Simulation summary

We ran r2SCAN+rVV10 on Mn substituting for Ga in InGaZnO4 [R3m] (1 in 4) and found that its net magnetic moment of the simulation cell (spin only) is 4 μB and its largest atomic spin magnetic moment is 3.387 μB. We ran vdW-DF2 on O substituting for F (3-fold site) in KMnF3 [Pnma] (8.33% O) (remark: not the ground state) and found that its net magnetic moment of the simulation cell (spin only) is 19 μB and its largest atomic spin magnetic moment is 4.524 μB. We ran r2SCAN+rVV10 on a Co substitutional on Ni in triclinic AsBiNiO<sub>5</sub> [P-1, no. 2] (1 in every 4 substituted) and found that its net magnetic moment of the simulation cell (spin only) is 9 μB and its largest atomic spin magnetic moment is 2.629 μB. We ran BEEF-vdW on Cl substituting for F (site 1 of 3) in NiBF5 [C2/c] (1 in 20) (remark: not the ground state) and found that its net magnetic moment of the simulation cell (spin only) is 8 μB and its largest atomic spin magnetic moment is 1.751 μB. When a Cd substitutional on La (site 1 of 2) in C-type lanthanum oxide (1 in every 16 substituted) is calculated with TASK, the net magnetic moment of the simulation cell (spin only) is 0.995 μB and the largest atomic spin magnetic moment is 0.124 μB. We ran PBEsol on neutral interstitial Gd in tetragonal CsGdTe<sub>4</sub> [P4/nbm, no. 125] (24 atoms/cell) (remark: doubtful) and found that its net magnetic moment of the simulation cell (spin only) is 34.44 μB and its largest atomic spin magnetic moment is 6.956 μB. We ran r2SCAN on a Cd substitutional on Tl (3-fold site) in orthorhombic NbO<sub>4</sub>Tl<sub>3</sub> [Imm2, no. 44] (1 in every 12 substituted) and found that its net magnetic moment of the simulation cell (spin only) is 1 μB and its largest atomic spin magnetic moment is 0.127 μB. When a Bi substitutional on Ge in cadmium metagermanate perovskite (1 in every 8 substituted) is calculated with r2SCAN, the net magnetic moment of the simulation cell (spin only) is 0.926 μB and the largest atomic spin magnetic moment is 0.144 μB. When a Pb substitutional on Ga (site 3 of 4) in triclinic Al<sub>4</sub>Ga<sub>4</sub>NP<sub>7</sub> [P1, no. 1] (1 in every 8 substituted) is calculated with TM (remark: doubtful: the moment doesn't fit the electron count, so bands are partly filled on this k-mesh), the net magnetic moment of the simulation cell (spin only) is 0.556 μB and the largest atomic spin magnetic moment is 0.100 μB. We ran PBEsol on O substituting for F in RbCl2F [Cm] (1 in 9) and found that its net magnetic moment of the simulation cell (spin only) is 1 μB and its largest atomic spin magnetic moment is 0.333 μB. We ran HSE06 on the neutral O vacancy (site 1 of 4) in sodium niobate (phase Q) (40 atoms/cell) (remark: doubtful) and found that its net magnetic moment of the simulation cell (spin only) is 0.000 μB. When a Cr substitutional on Cu (site 1 of 2) in orthorhombic copper thiophosphate (Cu<sub>3</sub>PS<sub>4</sub>) [Pmn2<sub>1</sub>, no. 31] (16.7% Cr-doped) is calculated with r2SCAN, the net magnetic moment of the simulation cell (spin only) is 5 μB and the largest atomic spin magnetic moment is 3.827 μB. When a Re substitutional on Mn in tetragonal Cu<sub>4</sub>MnTe<sub>4</sub> [I-42m, no. 121] (1 in every 4 substituted) is calculated with HSE06, the net magnetic moment of the simulation cell (spin only) is 12.15 μB and the largest atomic spin magnetic moment is 4.367 μB. When the neutral As vacancy in trigonal As<sub>2</sub>O<sub>6</sub>Ra [P-31m, no. 162] (27 atoms/cell) is calculated with PBEsol, the net magnetic moment of the simulation cell (spin only) is 5 μB and the largest atomic spin magnetic moment is 0.569 μB. We ran SOGGA on a Nb substitutional on Si in orthorhombic beryllium silicon nitride (1 in every 8 substituted) and found that its net magnetic moment of the simulation cell (spin only) is 0.999 μB and its largest atomic spin magnetic moment is 0.638 μB. We ran PBEsol on a Re substitutional on Ge in chalcopyrite-type zinc germanium phosphide (1 in every 8 substituted) (remark: doubtful) and found that its net magnetic moment of the simulation cell (spin only) is 0.106 μB and its largest atomic spin magnetic moment is 0.037 μB. When a Co substitutional on Ga (4-fold site) in orthorhombic Ca<sub>2</sub>Ga<sub>2</sub>O<sub>5</sub> [Ima2, no. 46] (25% Co-doped) is calculated with PBEsol, the net magnetic moment of the simulation cell (spin only) is 4 μB and the largest atomic spin magnetic moment is 2.645 μB. When the neutral Se vacancy (next to 2 Hf and 1 Zr) in monoclinic ordered Hf<sub>0.5</sub>Zr<sub>0.5</sub>Se<sub>1.5</sub>Te<sub>0.5</sub> [C2/m, no. 12] (36 atoms/cell) is calculated with rVV10 (remark: doubtful), the net magnetic moment of the simulation cell (spin only) is 0.166 μB and the largest atomic spin magnetic moment is 0.019 μB. When the neutral In vacancy in tetragonal Br<sub>4</sub>InK<sub>3</sub> [I4/mmm, no. 139] (32 atoms/cell) is calculated with r2SCAN, the net magnetic moment of the simulation cell (spin only) is 1 μB and the largest atomic spin magnetic moment is 0.389 μB. We ran r2SCAN on Pb substituting for Tl (site 1 of 2) in RbScTl2I6 [R3] (1 in 6) (remark: doubtful) and found that its net magnetic moment of the simulation cell (spin only) is 1 μB. When F substituting for O (site 2 of 3) in BiAlB2O6 [C2] (1 in 24) is calculated with PBEsol, the net magnetic moment of the simulation cell (spin only) is 1 μB and the largest atomic spin magnetic moment is 0.163 μB. We ran r2SCAN+rVV10 on Ni2V2O7 [C2] and found that its net magnetic moment of the simulation cell (spin only) is 12 μB and its largest atomic spin magnetic moment is 1.665 μB. When a Sn substitutional on Te in wurtzite cadmium telluride [P6<sub>3</sub>mc, no. 186] (1 in every 18 substituted) is calculated with PBEsol+D3(BJ) (remark: doubtful), the net magnetic moment of the simulation cell (spin only) is 0.251 μB and the largest atomic spin magnetic moment is 0.038 μB. When a Fe substitutional on Cu in tetragonal AgBiCu<sub>2</sub>F<sub>8</sub> [I422, no. 97] (1 in every 4 substituted) is calculated with r2SCAN+rVV10, the net magnetic moment of the simulation cell (spin only) is 7 μB and the largest atomic spin magnetic moment is 3.686 μB.